Calculations on ZrNb2Te6 [P-31m] with r2SCAN+rVV10 yield an electronic DOS in a window of about ±0.2 eV centered on the Fermi energy of 0.600 states/eV per atom, a G_Hill of 23.95 GPa, a Hill Young's modulus E_H of 58.02 GPa, a second-order elastic constant C11 of 96.21 GPa, a second-order elastic constant C12 of 23.01 GPa and a second-order elastic constant C13 of 13.05 GPa.
Calculations on scandium dioxide (ScO₂) [C2/m, No. 12] (ε_[100] = -1.5%, uniaxial) with DFT-r2SCAN yield an energy relative to the unstrained structure of 1.797 meV atom⁻¹ and a stress along the uniaxial loading direction (positive for tension) of -3.563 GPa.
Calculations on C49 HfSi2 [Cmcm] (at 8 GPa) with DFT-r2SCAN yield an electronic DOS in a window of about ±0.2 eV centered on the Fermi energy of 0.187 states/eV per atom.
With WC, we obtain for In₂O₆Sr₃ [I4/mmm, No. 139] a m_h* (harmonic average over directions) of 0.875 m₀.